Computed values

1. HCHO* → CH₂* + O* step on Mo(110) with a PhCH3 precoverage of 1.1 nm⁻², 1.75 nm² surface supercell: RPBE//rev-vdW-DF2 (remark: not checked against measurements) energy of reaction with all species adsorbed separately -1.45 eV
2. dissociation of adsorbed Ir(C₂H₄) into Ir* and C₂H₄* on Ir(100): optB88-vdW//rev-vdW-DF2 (remark: this method puts whole depositions too far uphill) energy of reaction with all species adsorbed separately 0.24 eV
3. reaction Ni(iPr-dad)* → Ni* + iPr-dad* on Al-terminated NiAl(100), iPr-dad: 1,4-diisopropyl-1,4-diazabutadiene: RPBE//rev-vdW-DF2 (remark: this method puts whole depositions too far uphill) energy of reaction with all species adsorbed separately -0.38 eV
4. otherwise hydrogen-terminated Si(110) surface, reaction Ga(CH3)2* + H* → GaCH3* + CH4(g) (elimination from an adsorbed fragment; the group's CH3 leaves with the other site's H, and its Ga atom bonds to that site) at two bonded surface atoms (Si-Ga(CH3)2 and Si-H), 1.25 nm² surface cell: HSE06-D3(BJ)//r²SCAN+rVV10 (remark: not checked against measurements) reaction energy ΔE with the products at infinite separation 1.05 eV, reaction energy to the adsorbed products, before desorption 0.90 eV, gaseous product desorption energy 0.15 eV
5. reaction Ru(chd)(CO)3* → Ru(cyclo[CH2CHCHCHCHCH])(CO)3* + H* on Al/Ru-terminated RuAl(110), chd: 1,3-cyclohexadiene: optB88-vdW//rev-vdW-DF2 (remark: this method puts whole depositions too far uphill; a ligand is bound by another atom than usual) energy of reaction with all species adsorbed separately -0.22 eV
6. the reaction COOH* → CO2* + H* on Al-terminated Ni2Al3(10-11): r²SCAN+rVV10//rev-vdW-DF2 (remark: not checked against measurements) energy of reaction with all species adsorbed separately -0.86 eV
7. a-HfSiO₄, reaction Hf-O + CH3OH → Hf-OCH3 + H-O of one molecule with one Hf-O bond, typical-bond average, N = 3: rev-vdW-DF2 on r²SCAN+rVV10 geometries (remark: the same calculation in r2SCAN+rVV10 missed its lab check on reaction energies; a learned potential made the glass; the search is unsure in glasses with a metal; at some sites the attacked bond doesn't fully break) energy change on reaction, starting from the free gas and the gas-free glass (negative when favoured) 0.83 eV
8. conversion of adsorbed CHCCHCHCHO and adsorbed oxygen into adsorbed CHCCHCHCO and adsorbed OH on Pt(111): optB88-vdW//rev-vdW-DF2 (remark: not checked against measurements) energy of reaction with all species adsorbed separately -0.66 eV